formula & symmetry & case & method & E$_{vac}$ − E$_{VBM}$ [eV] \\
\hline
CaN2F2 & C2/m & (10-2) surface, ending in NF over Ca, from the bulk band edges & HSE06 & 9.71 \\
wurtz-stannite Ag$_2$CdGeS$_4$ & - & (110) surface, outermost layer Cd, subsurface S, from the bulk band edges & HSE06 & 6.02 \\
β-barium metaphosphate & - & (011) surface, outermost layer BaO, subsurface PO$_2$, from the bulk band edges & r²SCAN & 6.27 \\
BaSn$_2$S$_5$ & No. 56 & (001) surface, outermost layer Ba, subsurface 3 S, from the bulk band edges & HSE06 & 5.87 \\